Computed values

| formula | space group | functional | result |
|---|---|---|---|
| RaAcAgTe3 | Cmcm | r2SCAN+rVV10 | main component V_zz of the EFG tensor at Ag -2.25 ×10²¹ V/m²; EFG asymmetry parameter η at the Ag site 0.67; main component V_zz of the EFG tensor at Ra -7.30 ×10²¹ V/m²; EFG asymmetry parameter η at the Ra site 0.06; main component V_zz of the EFG tensor at Ac 2.58 ×10²¹ V/m²; EFG asymmetry parameter η at the Ac site 0.14 |
| Ir₅Ta₃ | Cmmm | r2SCAN meta-GGA | net magnetization 0.00 μ_B/atom |
| AgYTe₂ | P3m1 | r2SCAN+rVV10 | average Ag Bader charge 0.18 e; average Y Bader charge 1.86 e; average Te Bader charge -1.02 e |
| GeTe₂F₁₂ | Pnnm | HSE06 hybrid DFT | computed smallest valence-to-conduction band separation at the same k-point 6.70 eV; computed band gap with SOC 6.60 eV; computed direct band gap with SOC 6.63 eV |